Computed values

DFT-r2SCAN gives a PbRe4O12(310) slab (space group Im-3m) a surface formation energy of 0.97 J/m^2.

DFT-r2SCAN gives the (21-30) surface of GdFeNi4 (space group P6/mmm) a surface formation energy of 2.03 J/m^2.

DFT-r2SCAN predicts that a Li2In3Sn3(101) slab (space group I-4m2) has a surface formation energy of 0.59 J/m^2.

DFT-r2SCAN predicts that a MgSi10C10(11-21) slab (space group P3m1) (remark: may be polar) has a surface formation energy of 3.09 J/m^2.

DFT-r2SCAN gives a MnCr2O6(201) slab (space group P42/mnm) a surface formation energy of 1.13 J/m^2.

DFT-r2SCAN gives the (012) surface of Cr2N (space group P21/c) a surface formation energy of 2.00 J/m^2.

DFT-r2SCAN predicts that a Fe3PdAs8(110) slab (space group P2/m) has a surface formation energy of 0.94 J/m^2.

DFT-r2SCAN predicts that a Mg5Ag2Sb4(110) slab (space group I-42m) has a surface formation energy of 0.48 J/m^2.

DFT-r2SCAN gives the (100) surface of Fe8Co7Pd (space group Pm-3m) a surface formation energy of 2.60 J/m^2.

DFT-r2SCAN predicts that the (001) surface of ZnTiMoO6 (space group P-421m) has a surface formation energy of 0.49 J/m^2.

r2SCAN+rVV10 gives a MgCd2PI3(10-1) slab (space group Pm) (remark: may be polar) a surface formation energy of 0.40 J/m^2.

r2SCAN+U gives a Cu2Ta4O11(101) slab (space group C2) (remark: perhaps lowered by a distortion) a surface formation energy of 1.15 J/m^2.